Simulation summary

Q: What does a mean-field microkinetic model on optB88-vdW//rev-vdW-DF2 (worse than guessing on published processes) give for thermal Ir ALD on Ir(100) (Ir(hfac)(CO)2/purge/SiH4/purge) (doses: 10 Pa for 2 s then 100 Pa for 10 s, with 5 s purges, hfac: hexafluoroacetylacetonate) (remark: this model missed its lab check; the model has no sink for the precursor's carbon, so any that stays limits growth; no growth of Ir, with solid Si favoured; that may be false, as this functional puts deposition too far uphill)?
A: The net growth per cycle (GPC) of Ir at 100 °C is 0.00 atoms/nm², the net growth per cycle (GPC) of Ir at 200 °C is 0.00 atoms/nm², the net growth per cycle (GPC) of Ir at 300 °C is 0.00 atoms/nm² and the net growth per cycle (GPC) of Ir at 400 °C is 0.00 atoms/nm².